First-principles data

1. zinc-blende GaAs (F-43m, cubic), Zn-Se pair (Zn_{Ga}–Se_{As}), charge 0, atom: Se with 3 Ga at 2.52 to 2.53 Å and 1 Zn at 2.58 Å, part of the defect: PBEsol ΔSCF on r2SCAN geometries (remark: such values missed their lab check, which had only other elements; one k-point can split like atoms by about 0.3 eV) Se 3d XPS chemical shift vs. Se on the As site (q = +1) -0.37 eV